With PBEsol + non-self-consistent spin-orbit coupling on rescaled r²SCAN geometries, we obtain for a freestanding 1.06 nm thick membrane with (110) surface orientation, made of AlIr (Pm-3m, No. 221) (5 atomic layers thick, top surface covered by an ordered hydrogen overlayer at 7.9 atoms nm⁻², T = 300 K, current ∥ [1-10]) (remark: not checked against measurements) a ballistic conductance per width (Fermi level shifted by -0.2 eV) of 6.76 G₀/nm, a ballistic conductance per width (Fermi level shifted by -0.1 eV) of 6.10 G₀/nm, a ballistic conductance per width (Fermi level shifted by +0.1 eV) of 5.40 G₀/nm and a ballistic conductance per width (Fermi level shifted by +0.2 eV) of 4.93 G₀/nm.

With r²SCAN, we obtain for a free-standing 0.95 nm thick (100) film of Rh (Fm-3m) (5 atomic layers, 300 K, current along [001]) (remark: not checked against measurements) a ballistic conductance per width of 22.8 G₀/nm, a ballistic conductance per cross-sectional area of 1.85 ×10¹⁵ S/m², a ratio to the bulk's ballistic conductance per area of 0.780 and a ratio to the bulk's conductivity (at the same constant relaxation time) of 0.585.

Calculations on a freestanding 1.04 nm thick membrane with (100) surface orientation, made of AlRu (Pm-3m, No. 221) (7-atomic-layer slab, Al termination on both surfaces, 300 K, current ∥ [010]) with r²SCAN (remark: not checked against measurements) yield a ballistic conductance per width (Fermi level shifted by -0.2 eV) of 14.0 G₀/nm, a ballistic conductance per width (Fermi level shifted by -0.1 eV) of 12.2 G₀/nm, a ballistic conductance per width (Fermi level shifted by +0.1 eV) of 9.26 G₀/nm and a ballistic conductance per width (Fermi level shifted by +0.2 eV) of 8.51 G₀/nm.

With PBEsol on rescaled r²SCAN geometries, we obtain for a free-standing 2.99 nm thick (100) film of Nb (Im-3m) (18 atomic layers, 300 K, current along [001]) (remark: not checked against measurements) a ballistic conductance per width of 55.6 G₀/nm, a ballistic conductance per cross-sectional area of 1.46 ×10¹⁵ S/m², a ratio to the bulk's ballistic conductance per area of 0.738 and a ratio to the bulk's conductivity (at the same constant relaxation time) of 0.601.

Calculations on a freestanding 0.84 nm thick membrane with (001) surface orientation, made of NiSi (Pnma, No. 62) (12-atomic-layer slab, both surfaces Si-terminated, unrelaxed spacing of 0.59 Å to the subsurface Ni layer, ordered F adlayer (5.9 atoms/nm²) on the top surface, T = 300 K, transport along [100]) with PBEsol on rescaled r²SCAN geometries (remark: not checked against measurements) yield a ballistic conductance per width (Fermi level shifted by -0.2 eV) of 4.44 G₀/nm, a ballistic conductance per width (Fermi level shifted by -0.1 eV) of 4.86 G₀/nm, a ballistic conductance per width (Fermi level shifted by +0.1 eV) of 3.81 G₀/nm and a ballistic conductance per width (Fermi level shifted by +0.2 eV) of 4.13 G₀/nm.

Calculations on a freestanding 1.69 nm thick membrane with (111) surface orientation, made of AlPt (P2_13, No. 198) (thickness: 24 atomic layers, surfaces: nonequivalent, top termination: Pt, cut 0.87 Å above the next Al layer, temperature: 300 K, current direction: [10-1]) with PBEsol + non-self-consistent spin-orbit coupling on rescaled r²SCAN geometries (remark: not checked against measurements) yield a ballistic conductance per width of 3.85 G₀/nm, a ballistic conductance per cross-sectional area of 0.177 ×10¹⁵ S/m², a ratio to the bulk's ballistic conductance per area of 0.888 and a ratio to the bulk's conductivity (at the same constant relaxation time) of 0.493.

With r²SCAN, we obtain for a freestanding 1.9 nm thick membrane with (100) surface orientation, made of RuSi (Pm-3m, No. 221) (13-atomic-layer slab, Si termination on both surfaces, 300 K, current ∥ [011]) (remark: not checked against measurements) a ballistic conductance per width of 15.1 G₀/nm, a ballistic conductance per cross-sectional area of 0.617 ×10¹⁵ S/m², a ratio to the bulk's ballistic conductance per area of 1.43 and a ratio to the bulk's conductivity (at the same constant relaxation time) of 0.766.

Calculations on a freestanding 0.18 nm thick membrane with (010) surface orientation, made of PtSi (Pnma, No. 62) (thickness 1 ML, temperature 300 K, current direction [001]) with r²SCAN (remark: not checked against measurements; as cut, the layer is separate chains rather than a bonded sheet; partly reconstructed from the ideal cut; very sensitive to the Fermi level) yield a ballistic conductance per width (Fermi level shifted by -0.2 eV) of 1.52 G₀/nm, a ballistic conductance per width (Fermi level shifted by -0.1 eV) of 0.989 G₀/nm, a ballistic conductance per width (Fermi level shifted by +0.1 eV) of 0.402 G₀/nm and a ballistic conductance per width (Fermi level shifted by +0.2 eV) of 0.590 G₀/nm.

Calculations on a free-standing 0.18 nm thick (010) film of Ni2Si (Pnma) (1 atomic layer, 300 K, current along [001]) with PBEsol on rescaled r²SCAN geometries (remark: not checked against measurements) yield a ballistic conductance per width (Fermi level shifted by -0.2 eV) of 1.97 G₀/nm, a ballistic conductance per width (Fermi level shifted by -0.1 eV) of 2.48 G₀/nm, a ballistic conductance per width (Fermi level shifted by +0.1 eV) of 3.15 G₀/nm and a ballistic conductance per width (Fermi level shifted by +0.2 eV) of 3.30 G₀/nm.

With PBEsol on rescaled r²SCAN geometries, we obtain for a free-standing 3.11 nm thick (111) film of Ir (Fm-3m) (14 atomic layers, 300 K, current along [1-21]) (remark: not checked against measurements) a ballistic conductance per width of 67.7 G₀/nm, a ballistic conductance per cross-sectional area of 1.69 ×10¹⁵ S/m², a ratio to the bulk's ballistic conductance per area of 0.837 and a ratio to the bulk's conductivity (at the same constant relaxation time) of 0.730.

With r²SCAN, we obtain for a free-standing 0.67 nm thick (100) film of Mo3Si (Pm-3n) (5 atomic layers, both faces Mo/Si-terminated, 300 K, current along the more conductive in-plane <100> axis) (remark: not checked against measurements) a ballistic conductance per width of 7.84 G₀/nm, a ballistic conductance per cross-sectional area of 0.903 ×10¹⁵ S/m², a ratio to the bulk's ballistic conductance per area of 1.09 and a ratio to the bulk's conductivity (at the same constant relaxation time) of 0.947.

Calculations on a freestanding 1.24 nm thick membrane with (111) surface orientation, made of NiSi2 (Fm-3m, No. 225) (12-atomic-layer slab, both surfaces Si-terminated, unrelaxed spacing of 0.78 Å to the subsurface Ni layer, ordered H adlayer (8 atoms/nm²) on the top surface, T = 300 K, transport along [10-1]) with PBEsol on rescaled r²SCAN geometries (remark: not checked against measurements) yield a ballistic conductance per width (Fermi level shifted by -0.2 eV) of 7.76 G₀/nm, a ballistic conductance per width (Fermi level shifted by -0.1 eV) of 7.50 G₀/nm, a ballistic conductance per width (Fermi level shifted by +0.1 eV) of 8.73 G₀/nm and a ballistic conductance per width (Fermi level shifted by +0.2 eV) of 8.84 G₀/nm.